formula	space group	method	remark	result
C₄GePb₅	#160	PET-MAD-S 1.6 (machine-learned potential)	without LO-TO splitting	highest optical phonon frequency at Γ 489 cm-1
PtIr3	P2/m	GGA-PBE	-	cell volume per atom 15 Å³ per atom